At the r2SCAN level, an In atom (bonded to 6 O; 2.87 Å from the defect) at interstitial H (charge -1; as a hydroxyl; nearest metals In at 2.9 Å, In at 2.9 Å, In at 2.9 Å, In at 3.0 Å and In at 3.0 Å) in non-crystalline In2O3 (remark: such values missed their lab check, which had only other elements; a learned potential made the glass; it may ionize in a larger cell; metals trap two of the electrons, and in HSE06 such forms are almost never as stable as charge +1; includes a lasting rearrangement of the glass) shows a ¹¹⁵In quadrupolar coupling constant C_Q of 211 MHz and an asymmetry η_Q of the quadrupole coupling tensor of 0.53. According to PBEsol, the band of the umbrella of CH3 bonded to N (mixed with the antisymmetric deformation of CH3 bonded to Si; 2 modes per cell) at the reacting site after the step SiMe3(NMe2) → SiMe3* + NMe2* on clean Si(100)-p(2×2) with buckled dimers (1.2 nm² surface cell) (remark: not checked against measurements; the product may have lower forms; rough, from few k-points) has an integrated IR absorption intensity per cell, summed over both in-plane polarisations of 45 km/mol. At the r2SCAN+rVV10 level, O2 on amorphous InGaZnO4 with 6.9 OH/nm² (intact molecule, surface coverage 0.86 nm^-2) (remark: not checked against measurements; one small patch, and a learned potential made the glass; the surface is metastable, as it has a lower form) shows an adsorption energy E_ads (negative = exothermic) of -0.24 eV. According to r2SCAN+rVV10, fluorinated ZrO2(001) (monoclinic), 7.5 bridging F nm⁻², after adsorption of 1.9 HF nm⁻² (1.07 nm² supercell) (remark: from a provisional projection) has a bond-averaged H-O ICOHP for added H atoms with O coordination number 1 of -9.30 eV and a mean H-O bond order (ICOBI) for added H bonded to 1 O of 0.74. According to harmonic transition-state theory on r2SCAN+rVV10//rev-vdW-DF2, the reaction AlCl* + H* → Al* + HCl* on Al-terminated θ-CuAl2(001) (remark: the same calculation in rev-vdW-DF2 missed its lab check on barriers; only an estimate, as no saddle converged) has a log10 of the forward rate constant in s⁻¹ at 200 °C, per site at unit coverages of 0.5, a log10 of the forward rate constant in s⁻¹ at 300 °C, per site at unit coverages of 3.0, a log10 of the forward rate constant in s⁻¹ at 400 °C, per site at unit coverages of 4.7 and a lg(k_rev/s⁻¹) at 300 °C, site-normalised, unit coverages of 13.1. At the RPBE//rev-vdW-DF2 level, the reaction AlH2Cl* → AlHCl* + H* on Ru(0001) (remark: this method puts whole depositions too far uphill) shows a reaction energy with each species adsorbed separately of -0.04 eV. According to rev-vdW-DF2, *NH3 + *O → *NH2 + *OH on the mixed Al/Co-terminated CoAl(110) surface (remark: this method missed its lab check; a lower minimum lies just before the saddle) has a barrier height from the separately adsorbed reactants of 0.90 eV. According to HSE06 (relaxed in HSE06) + transition-state theory with r2SCAN prefactors, an O vacancy in amorphous In-Ga-Zn oxide (In:Ga:Zn = 1:1:2) (162-atom sample no. 1) (remark: a learned potential made the glass; not checked against measurements; corrected for the glass's own relaxation) has an E_a of defect diffusion in charge state +2, 100–400 °C of 1.18 eV and a lg(D_0 / cm² s⁻¹), charge state +2, Arrhenius fit over 100–400 °C of -2.5. At the r2SCAN+rVV10 level, pseudomorphic Zn on Ag(111) (2 monolayers) shows a vacuum level relative to the Fermi level of 4.57 eV, a d_min(first layer–Ag_sub) of 2.72 Å, a Bader atomic charge averaged over the first layer of 0.11 e and an absolute Hirshfeld spin moment per atom of the top layer of 0.00 μB. According to r2SCAN+rVV10, polar orthorhombic (Pca21) ZrO2 with N on 3.12% of the anion sites and compensating vacancies on 1.56% of the O sites (stress-free, Zr32O61N2 cell, lowest unconstrained path found for polarization reversal in 32 formula units) has a volume per cation site at the transition state of 33.94 Å³ and a theoretical VBM–CBM gap (at the transition state) of 3.87 eV. At the PBE0-D3(BJ)//ωB97X-D3(BJ) level, SnH2I⁻ formation by electron attachment to gas-phase SnH2I2 with loss of a neutral iodine atom (remark: not checked against measurements) shows a thermochemical threshold at 0 K of 0.04 eV. At the RPBE level, interstitial B at the Σ3 (112)[1-10] symmetric tilt grain boundary in CsCl-type RhAl (one solute atom per 0.87 nm²) (remark: not checked against measurements) shows a segregation energy at the most stable site, relative to an interstitial site in bulk RhAl (negative = favourable) of -2.12 eV. According to transition-state theory on optB88-vdW//r2SCAN+rVV10, H2O adsorbed on a full inhibitor layer of aniline (bound by aniline + OH* → C6H6N* + H2O; 4.5 per nm²) on amorphous Al2O3 with 7.2 OH per nm² (1.11 nm² cell, gas at 10 Pa) (remark: r2SCAN+rVV10 missed its lab check on layers' densities and losses; one patch of a glass that a learned potential made; the slab has a lower form) has a log₁₀ of the equilibrium fractional surface coverage of the undissociated molecule at 250 °C, reactions excluded of -4.4. According to r2SCAN+rVV10//rev-vdW-DF2, solid Hf(C7H7)(C5H5) (C7H7 has SMILES C1=CC=C[CH-]C=C1) (molecular crystal, space group Pnma, 4 formula units per primitive cell, hypothetical packing copied from the Zr analogue) (remark: the same calculation in rev-vdW-DF2 missed its lab check on differences between like compounds) has a sublimation energy at 0 K without ZPE of 113.8 kJ/mol and a sublimation enthalpy ΔH_sub at 298 K of 107.8 kJ/mol. At the LDA level, oxygen-deficient monoclinic HfO2 (P21/c) with Sr at a cation fraction of 6.25%, compensating vacancies at 3.12% of the oxygen positions and plane-by-plane dopant filling of contiguous cation planes normal to the polar cell's b axis (Hf30Sr2O62 supercell, cell shape and volume relaxed to zero stress) (remark: not checked against measurements) shows a shortest lattice parameter of the pseudocubic cell of 5.053 Å, an intermediate-length cell edge in the pseudocubic setting of 5.189 Å and a longest cell edge in the pseudocubic setting of 5.238 Å. At the rev-vdW-DF2//r2SCAN+rVV10 level, the reaction Al(CH3)* + F* + Al(CH3)3(g) → Al(CH3)2* + AlF(CH3)2(g) at a top Al atom (originally bonded to 5 F) on AlF3 in the amorphous phase (1.39 nm² supercell) (remark: not checked against measurements; a state may be metastable; one site of one small amorphous model) shows a reaction energy of the ligand uptake step of 0.84 eV.